First-principles data

Q: What does r²SCAN+rVV10 give for an O atom (bonded to C and Al; accepting an H bond from O; one of 2 alike) of intact adsorbed Al(OMe)3 on α-cristobalite SiO2(101) slab with single (Q3) silanols at a coverage of 4.9 nm⁻² (at a coverage of 0.61/nm²)?
A: The bond length d(O-C) is 1.42 Å, the bond length d(O-Al) is 1.73 Å, the H···acceptor distance of the hydrogen bond accepted from O is 1.76 Å and the height relative to the topmost heavy atom of the surface before adsorption is 1.2 Å.